DFT results

HSE gives alpha″-Fe8N(1 0 1) (12.4 Å thick film) a theoretical band gap of 0.0 eV.
AM05 gives BaSrSnGeN4 (I-4, tetragonal) a theoretical band gap of 1.7 eV.
r²SCAN predicts that Ag2CuZn3(0 1 0) (Cmmm, orthorhombic) (12.6 Å thick film) has a theoretical band gap of 0.0 eV.
r²SCAN gives HfTaSSe3 (Pm, monoclinic) a theoretical band gap of 0.0 eV.
EV93 predicts that a (0001) slab of Ca (t ≈ 13 Å, outermost Ca atoms replaced with La) has a theoretical band gap of 0.0 eV.
HSE predicts that MgZn2CdSSeTe2 (P1, triclinic) has a theoretical band gap of 2.3 eV.
AM05 gives Y6N5F (C2/m, monoclinic) a theoretical band gap of 0.0 eV.
HSE gives Co2PtPd(1 0 0) (P4/nmm, tetragonal) (5.3 Å thick film) a theoretical band gap of 0.0 eV.
HSEsol predicts that a (110) slab of CuAl5 (slab thickness ca. 9 Å, Miller indices {111} in the underlying cubic lattice, Ga substitution at the outermost Al positions) has a theoretical band gap of 0.0 eV.
DD-r2SCANH gives CsRb2K2LiBi2 (R-3m, rhombohedral) a theoretical band gap of 1.2 eV.
GGA-PBEsol predicts that SrAsF (Cmcm, orthorhombic) (remark: doubtful: it relaxed to a cell whose proportions differ from the given one's by over 8%) has a theoretical band gap of 0.0 eV.
r2SCAN+D4 gives Sr4BiBr5 (C2/m) a theoretical band gap of 1.6 eV.
HSE predicts that YSc2Te4(0 0 1) (C2/m, monoclinic) (19.2 Å thick film) has a theoretical band gap of 0.0 eV.
r²SCAN predicts that SrRuGe3(1 0 0) (I4mm, tetragonal) (13.3 Å thick film) has a theoretical band gap of 0.0 eV.
r²SCAN predicts that La3FeC3(0 0 1) (Cmcm, orthorhombic) (8.2 Å thick film) has a theoretical band gap of 0.0 eV.
HISS predicts that KSnF3(10-11) (R-3, rhombohedral) (10.7 Å thick film) has a theoretical band gap of 5.1 eV.